DFT results

Al–As bond cleavage in Al(OH)2(H2O)-AsH2 (a cluster model of AlAs) by H3PO4 in aqueous solution, 1 M etchant, 3 more waters treated explicitly, bond from the metal to the incoming group forms first | r2SCAN-D4/SMD//B3LYP-D4 (remark: this method missed its lab check; includes the metal's uptake of water; the metal may hold too few waters) | relative Gibbs energy of IM3 (bond unbroken, new non-aqua ligand on the metal center, separated reactants = 0, 25 °C): -76.2 kJ mol⁻¹ | free energy of the product complex with respect to the isolated reactants at 25 °C: -117.2 kJ mol⁻¹
the aqueous cleavage of the Si-O bond of SiF3-OAl(OH)3⁻ (a cluster model of a silicate of Al) by HF2⁻, 3 further explicit waters, etchant at 1 mol/L, associative path | PBE0-D3(BJ)/SMD//B3LYP-D4 (remark: this method missed its lab check; continuum solvation is poor at so high a charge; includes the metal's uptake of water; the metal may hold too few waters; forms with a further bridge, which can be much lower, were left out) | free energy of adduct intermediate IM3 with respect to the isolated reactants at 25 °C: 11.6 kJ mol⁻¹ | G_rel of the 4th TS (Si–O bond-breaking step, 25 °C, separated reactants as reference): 36.1 kJ mol⁻¹ | free energy of the product complex with respect to the isolated reactants at 25 °C: -7.8 kJ mol⁻¹
cleavage of the Ta–O bond by aqueous HF2⁻ in the TaO(OH)2-OTaO(OH)2 cluster model of Ta2O5, 1 M etchant, 6 more waters treated explicitly, bond from the metal to the incoming group forms first | r2SCAN-D4/SMD//B3LYP-D4 (remark: this method missed its lab check; includes the metal's uptake of water; the metal may hold too few waters; forms with a further bridge, which can be much lower, were left out) | relative Gibbs energy of IM3 (bond unbroken, new non-aqua ligand on the metal center, separated reactants = 0, 25 °C): -128.1 kJ mol⁻¹ | free energy of the product complex with respect to the isolated reactants at 25 °C: -133.1 kJ mol⁻¹